DFT results

PET-OMAD-S (machine-learned potential) run on SrLaN4 [C2] finished: mean atomic volume = 14.9 Å³/atom
DFT (LDA) run on NbCo3Si4 [R3] finished: mean atomic volume = 12.0 Å³/atom
DFT-HSE06 run on BiSrCs [P4/nmm, no. 129] finished: mean atomic volume = 50.7 Å³/atom
DFT-r2SCAN run on Cu2TlCsBr3Cl [P1, no. 1], under biaxial strain of +2.4% in the (001) plane finished: mean atomic volume = 34.8 Å³/atom
HSE06+D3(BJ) run on BiSbAs2 [R3m, no. 160], ε_[1-100] = +0.5%, uniaxial finished: mean atomic volume = 26.0 Å³/atom
PET-OMat-S (machine-learned potential) run on MoNbGe4 [C2/m, no. 12] finished: mean atomic volume = 16.0 Å³/atom
r2SCAN+SOC run on Hf3LiAl2 [P4/mmm] finished: mean atomic volume = 18.9 Å³/atom
MS1 run on Pt4GaAl3 [P4/mmm] finished: mean atomic volume = 14.3 Å³/atom